First-principles data

A surface Ti atom (bonded to 8 Si, and to O of the adsorbate; level with the adsorbate-free surface's top heavy atom; one of 2 alike) beside intact adsorbed hexafluoroacetylacetone (enol) on clean C54-TiSi2(001) (θ = 0.64 nm⁻²) was studied in r2SCAN+rVV10 (remark: the thin slab distorts; the surface is metastable, as it has a lower form), where its shortest bond length Ti-Si equals 2.59 Å, its longest bond length Ti-Si equals 2.90 Å and its bond length Ti-O (to the adsorbate) equals 2.22 Å.